{"formula": "Os2Al3", "sg": "I4/mmm", "case": "free-standing 2.12 nm thick (001) film, 15 atomic layers, both faces Al-terminated and cut 1.26 Å above the next Os layer", "xc": "r2SCAN", "relaxed interlayer spacing (layers 1 and 2 from the top) [Å]": 1.161, "relaxed interlayer spacing (layers 2 and 3 from the top) [Å]": 1.558, "relaxed interlayer spacing (layers 3 and 4 from the top) [Å]": 1.488}